Calculated properties

With r²SCAN, we obtain for alpha-quartz-type GaAsO4 a max. thickness-shear k² of 7.2 %, a maximum effective transverse piezoelectric coefficient e_31,f of 0.42 C m⁻² and a maximum harvesting FOM (e_31,f)²/(ε_0ε_r) of 3.3 GPa.
With r2SCAN+U, we obtain for Hf4 Mn1 O24 P6 [R-3] a mean onsite force constant of the manganese atoms of 84 N/m, a mean onsite force constant of the hafnium atoms of 433 N/m, a mean onsite force constant of the phosphorus atoms of 1030 N/m and a mean onsite force constant of the oxygen atoms of 361 N/m.
With r2SCAN+rVV10, we obtain for BaSnF4 [P4/nmm] a one-dimensional rms displacement of Ba atoms at 298 K of 0.110 angstrom, a one-dimensional rms displacement of Sn atoms at 298 K of 0.103 angstrom and a one-dimensional rms displacement of F atoms at 298 K of 0.149 angstrom.
With r²SCAN, we obtain for V6RhPd [Pm-3] an E_f of -0.25 eV per atom.
Calculations on F6 In1 Rh1 [C2/m] with r2SCAN+rVV10 (remark: without LO-TO splitting) yield a top zone-centre optical mode of 625 1/cm.
Calculations on O1 Ti3 [P312] (temp. 300 K) with r²SCAN (remark: metallic, and in good metals electrons carry most of the heat; the lattice part leaves out scattering by electrons, so may be too high) yield a κ_lat of 15 W/mK, a lattice thermal conductivity κ_l in the absence of isotopic disorder of 16 W/mK, a lattice thermal conductivity of a polycrystal with 100 nm grains of 9.5 W/mK, a lattice thermal diffusivity α_L of 5.9 mm²/s, a C_V of 2.58 MJ/(m³ K) and a mode-heat-capacity-weighted average anharmonic linewidth as a percentage of frequency of 0.47. When O1 Ti3 (phase not stated) is measured, the thermal conductivity is 2.92 W/(m K) (300 to 1100 K).
Calculations on LiNbO3-type ZnSnO3 [R3c] with r²SCAN yield a Frohlich mass (hole) of 3.4 m₀ and a m_e* (Fröhlich model) of 0.23 m₀.
Calculations on Ag1 In1 S1 Se1 [Cc] with HSE06 + spin-orbit coupling yield a σ/τ in the direction of maximum conductivity at zero doping and T = 900 K of 0.0027 ×10¹⁸ per Ω m s, an undoped σ/τ along the second-best conducting axis at 900 K of 0.0027 ×10¹⁸ per Ω m s and an undoped σ/τ along the least conducting axis at 900 K of 0.0024 ×10¹⁸ per Ω m s.
With r2SCAN+rVV10, we obtain for PdSiSe3 [C2/m] a one-dimensional rms displacement of Pd atoms at 0 K of 0.040 angstrom, a one-dimensional rms displacement of Si atoms at 0 K of 0.050 angstrom and a one-dimensional rms displacement of Se atoms at 0 K of 0.044 angstrom.
With r2SCAN+rVV10, we obtain for As2 Mg2 Sr1 [P-3m1] a mean onsite force constant of the strontium atoms of 72 N/m, a mean onsite force constant of the magnesium atoms of 88 N/m and a mean onsite force constant of the arsenic atoms of 111 N/m.
Calculations on Li(NH3)B3H8 [Cc] with r2SCAN+rVV10 (remark: without LO-TO splitting) yield a top zone-centre optical mode of 3554 1/cm.
With r²SCAN, we obtain for B2 LaMg an electrical resistivity at 300 K of 59.0 micro-ohm cm.
With r2SCAN + spin-orbit coupling, we obtain for holes in F6 Ge1 Sr1 [R-3] (remark: The holes are so heavy that they may hop rather than move in bands, which the calculation assumes) a maximum power factor divided by relaxation time at room temperature of 9.8 ×10¹⁰ W/(m K² s), a maximum power factor divided by relaxation time at 600 K of 8.4 ×10¹⁰ W/(m K² s) and a maximum power factor divided by relaxation time at 900 K of 7.3 ×10¹⁰ W/(m K² s).
Calculations on CuScHfS4 [Imma] with r2SCAN + spin-orbit coupling (remark: The undoped crystal's own electrons and holes change the coefficient by 10 μV/K or more up to 10¹⁸ per cm³ at 300 K, up to 10¹⁹ at 600 K and up to 10²⁰ at 900 K, and the second set's often at heavier doping and lower temperature too. Those values, of which some even have their sign reversed, hang on the gap, and on giving electrons and holes the same relaxation time. r2SCAN usually makes a gap too narrow. HSE06 gives these bands a gap of 0.89 eV) yield a ratio of a-axis electrical conductivity to relaxation time at room temperature without doping of 0.034 ×10¹⁸ per Ω m s, a ratio of a-axis electrical conductivity to relaxation time at 600 K without doping of 0.55 ×10¹⁸ per Ω m s, a ratio of a-axis electrical conductivity to relaxation time at 900 K without doping of 1.8 ×10¹⁸ per Ω m s, an intrinsic σ/τ along b at room temperature of 0.035 ×10¹⁸ per Ω m s, an intrinsic σ/τ along b at 600 K of 0.61 ×10¹⁸ per Ω m s and an intrinsic σ/τ along b at 900 K of 2.0 ×10¹⁸ per Ω m s.
With r²SCAN, we obtain for O4 Sn1 Zr1 [I-4m2] a Zr-projected ⟨ω_ph⟩ of 243 1/cm, a Sn-projected ⟨ω_ph⟩ of 214 1/cm and an O-projected ⟨ω_ph⟩ of 441 1/cm.
With HSE06 + spin-orbit coupling, we obtain for electrons in Ca1 O4 Sb2 [C2/m] a thermoelectric power at 600 K and a carrier density of 1e+18 cm⁻³ of -661 μV/K, a thermoelectric power at 600 K and a carrier density of 1e+19 cm⁻³ of -463 μV/K, a thermoelectric power at 600 K and a carrier density of 1e+20 cm⁻³ of -267 μV/K and a thermoelectric power at 600 K and a carrier density of 1e+21 cm⁻³ of -107 μV/K.